Relaxed structures from a DFT study of the reaction SiH2I2* → SiH2I* + I* on Ni-terminated δ-Ni2Si(100) (axes b < a < c) precovered with 2.9 PF3 per nm²

They can include metastable forms and reference structures, such as a clean host or a free molecule. Learned potentials proposed many of the starting structures, and made any amorphous part.

A slab (F9Ni48P3Si24), relaxed in rev-vdW-DF2 with the first 32 atoms held:
84
Lattice="10.2355 0 0 -0.551 10.2207 0 0 0 25" pbc="T T F"
Ni 0.311 1.679 6
Ni 7.85 4.234 6
Ni 5.154 6.789 6
Ni 2.457 9.344 6
Ni 4.737 0.949 6.646
Ni 2.041 3.504 6.646
Ni 9.58 6.059 6.646
Ni 6.883 8.614 6.646
Si 9.008 0.055 6.872
Si 6.311 2.61 6.872
Si 3.615 5.165 6.872
Si 0.918 7.72 6.872
Si 2.542 1.332 7.232
Si -0.155 3.887 7.232
Si 7.384 6.443 7.232
Si 4.687 8.998 7.232
Ni 8.507 2.226 7.459
Ni 5.81 4.782 7.459
Ni 3.114 7.337 7.459
Ni 0.417 9.892 7.459
Ni 6.777 0.401 8.104
Ni 4.081 2.956 8.104
Ni 1.384 5.511 8.104
Ni 8.923 8.067 8.104
Ni 0.762 2.154 8.508
Ni 8.3 4.709 8.508
Ni 5.604 7.264 8.508
Ni 2.907 9.819 8.508
Ni 9.268 0.329 9.154
Ni 6.571 2.884 9.154
Ni 3.874 5.439 9.154
Ni 1.178 7.994 9.154
Si 5.01 1.221 9.312
Si 2.305 3.789 9.315
Si 9.837 6.338 9.321
Si 7.14 8.891 9.34
Si 6.047 5.032 9.72
Si 8.724 2.466 9.797
Si 3.337 7.556 9.809
Si 0.653 10.143 9.785
Ni 2.808 1.611 9.891
Ni 0.071 4.129 9.901
Ni 7.614 6.692 9.905
Ni 4.912 9.23 9.917
Ni 7.209 0.816 10.535
Ni 9.329 8.519 10.527
Ni 1.764 5.942 10.576
Ni 4.596 3.493 10.723
Ni 0.352 1.724 11.05
Ni 7.761 4.253 11.079
Ni 5.175 6.69 11.084
Ni 2.491 9.376 11.055
Ni 4.722 0.934 11.521
Ni 2.037 3.5 11.529
Ni 9.527 5.997 11.53
Ni 6.817 8.57 11.564
Si 2.506 1.3 12.159
Ni 8.477 2.183 12.223
Si 6.237 2.544 12.239
Si -0.176 3.854 12.211
Si 7.34 6.41 12.196
Ni 3.076 7.296 12.236
Si 0.832 7.636 12.184
Si 4.646 8.969 12.245
Ni 0.371 9.855 12.225
Si 3.552 5.076 12.287
Si 8.362 10.181 12.276
Ni 5.807 4.772 12.718
Ni 6.713 0.36 12.885
Ni 8.87 8.004 12.854
Ni 1.323 5.472 12.967
Ni 3.988 2.833 13.05
P 6.243 4.981 14.753
P 3.533 2.217 14.993
P 1.024 5.544 15.023
F 7.399 5.94 15.265
F 3.856 0.712 15.358
F 2.007 2.22 15.416
F 6.696 3.708 15.565
F -0.05 4.591 15.681
F 5.115 5.515 15.713
F 0.523 6.899 15.664
F 2.212 5.257 16.02
F 4.107 2.873 16.308
